DFT results

triclinic C2Cl16Si6 (P-1, no. 2), pressure: 4.5 GPa; GW (G0W0@r2SCAN); theoretical minimum vertical band gap 7.033 eV
orthorhombic CS2 (Pbcn, no. 60); HISS; theoretical minimum vertical band gap 4.465 eV; direction-averaged hole mass m_h (harmonic mean) 1.336 m_0
SnO2 (P42/mnm), on the lattice of TiO2; B3LYP; theoretical minimum vertical band gap 4.994 eV [measured: unstrained SnO2 (rutile, P42/mnm): band gap 3.7 eV (0 K)]
tetragonal CsMg4SbAs2 (P4/mmm, no. 123), +1% isotropic strain within the (100) plane; hybrid DFT (HSE06); theoretical minimum vertical band gap 1.569 eV; direction-averaged hole mass m_h (harmonic mean) 0.417 m_0; E(ε) − E(0) 1.083 meV per atom; mean in-plane stress (negative in compression) 0.595 GPa
hexagonal Al2TeSe (P-6m2, no. 187); HSE06+D3; theoretical minimum vertical band gap 2.119 eV
monoclinic C6H2Cl2O4 (P2_1/c, no. 14), pressure: 3 GPa; r2SCAN+D3(BJ); theoretical minimum vertical band gap 0.976 eV
tetragonal CaZrO3 (P4/mbm, no. 127); hybrid DFT (HSE06); theoretical minimum vertical band gap 4.949 eV; median energy of optical excitations 10.19 eV
C12H4I4Se2S4 (P-1), at 6 GPa; ωB97X; theoretical minimum vertical band gap 3.695 eV